{"compound": "a-Si3N4 with 4.3 NH2/nm² and 4.3 NH/nm²", "system": "etch step (*N)2SiF2 + HCl(g) → (*N)SiClF2 + *NH (HCl breaking the Si-N back bond; once the site has reacted with 1 HF), attack on the 1.73 Å bond of the Si with pre-reaction bonds to F (1.59, 1.61 Å) and N (1.73, 1.75 Å), in a cell of 1.16 nm²", "method": "RPBE//r2SCAN+rVV10", "remark": "r2SCAN+rVV10 missed its lab check on barriers; its edge-sharing tetrahedra may be unusually reactive; one patch of a glass that a learned potential made; one site of one small amorphous model; the surface is metastable, as it has a lower form", "intrinsic activation barrier (referenced to the adsorbed reactants) [eV]": 1.32, "E(TS) − E(separated reactants) [eV]": 1.45, "Ea,rev [eV]": 0.02, "overall activation energy (maximum energy increase from any state to any subsequent state) [eV]": 1.45}